{"compound": "NbMo3S4Se4", "space_group": "P-6m2, #187", "method": "GFN1-xTB (tight binding)", "remark": "doubtful: it relaxed to a cell whose proportions differ from the given one's by over 8%", "density of states within about 0.4 eV of the Fermi energy [states/eV per atom]": 0.373}
{"compound": "Tb-Pt-In compound TbPt2In", "space_group": "P6_3/mmc, #194", "method": "DFT-PBEsol", "volume per atom [Å³ per atom]": 19.7}
{"compound": "Nb-Pd-Ag compound NbPd5Ag2", "space_group": "Fmmm, #69", "method": "DFT-r2SCAN", "unit-cell edge length a [angstrom]": 5.651, "lattice constant b [angstrom]": 5.652, "cell length c [angstrom]": 15.72, "calculated density [g/cm³]": 11.13, "mean NN distance [angstrom]": 2.757, "Nb–neighbour distance averaged over the 12 closest atoms [angstrom]": 2.765}
{"compound": "TiSiC2", "space_group": "P-4m2, #115", "system": "neutral C monovacancy (next to 2 Si and 2 Ti), cell size N_atoms = 32", "method": "vdW-DF-cx", "remark": "doubtful", "net spin magnetisation per cell [μB]": 0.222, "largest single-site spin moment (m_max) [μB]": 0.050}
{"compound": "La-Au-Sn compound La3Au4Sn2", "space_group": "C2/m, #12", "system": "(010) surface plane, 7.0 Å thick layer", "method": "DFT-HSE06", "theoretical E_gap [eV]": 0.00}
{"compound": "VSbO5", "space_group": "C2/c, #15", "system": "neutral vanadium monovacancy, 28-atom supercell, elemental reference states", "method": "DFT-r2SCAN", "E_f [eV]": 13.70}
{"compound": "Sr2MgZn4Si3 (strontium magnesium zinc silicide)", "space_group": "P-4m2, #115", "system": "neutral Sr monovacancy, 30-atom supercell, elemental reference states", "method": "DFT-PBEsol", "E_f [eV]": 3.15}
{"compound": "TiRuGe (titanium ruthenium germanide)", "space_group": "Pnma, #62", "system": "neutral antisite Ge on the Ti sublattice, cell size N_atoms = 24", "method": "DFT-PBEsol", "density of states within about 0.4 eV of the Fermi energy [states/eV per atom]": 0.538}
{"compound": "Ni-Au-Sn compound NiAuSn6", "space_group": "C2/m, #12", "method": "DFT-r2SCAN", "remark": "doubtful", "density of states within about 0.4 eV of the Fermi energy [states/eV per atom]": 0.451}
{"compound": "Sc2MnGaC (scandium manganese gallium carbide)", "space_group": "C2/m, #12", "method": "DFT-PBEsol", "density of states within about 0.4 eV of the Fermi energy [states/eV per atom]": 0.454}
{"compound": "YScAlN3 (yttrium scandium aluminum nitride)", "space_group": "Cm, #8", "method": "DFT-HSE06", "theoretical E_gap [eV]": 1.72}
{"compound": "Ba2TiMoO6", "space_group": "I4/mmm", "system": "N substituting for O, 1 in 18", "method": "DFT-r2SCAN", "substitution energy E_sub [eV]": 2.92}
{"compound": "Ta2CrS6 (tantalum chromium sulfide)", "space_group": "C2/m, #12", "system": "atomically thin sheet, 1-layer", "method": "rVV10", "ΔE_f [eV/atom]": -0.95}
{"compound": "ordered In0.25Ga0.25Al0.5N", "space_group": "P-42c, #112", "method": "HISS", "theoretical widest DOS gap near the Fermi level E_F [eV]": 4.314, "theoretical HOMO-LUMO gap [eV]": 4.314}
{"compound": "La3Au2As4", "system": "(010) film, about 8 Å thick (on the ordered crystal's own axes)", "method": "DFT-r2SCAN", "theoretical E_gap [eV]": 0.00}
{"compound": "TaNbGe", "space_group": "Pnma", "system": "(001) surface, 4.2 Å film", "method": "DFT-PBEsol", "work function [eV]": 4.49}